We ran HSE06 hybrid DFT on CsMg3ZnNAs2 (space group Pmm2) and found that its atomic volume is 22 A^3/atom.
We ran HSE06 hybrid DFT on trigonal Pt₄ZrS₇Se₃ (space group P3m1) (biaxial ε∥ = +1.6%, (0001) plane) and found that its calculated electronic band gap is 0.2 eV.
We ran HSE12 on trigonal Al₄AgCo₃ (space group P3m1) (fixed Co₃CuAl₄ cell) and found that its density of electronic states g(E) within roughly 0.2 eV on either side of the Fermi level is 0.214 states/eV per atom, its spin polarisation near the Fermi level is 28.44 % and its largest local spin magnetic moment μ_spin is 2.064 μ_B.
We ran DFT (PBEsol) on Ca4FeNi2C5 (space group C2/m) (remark: not the ground state) and found that its atomic volume is 15 A^3/atom.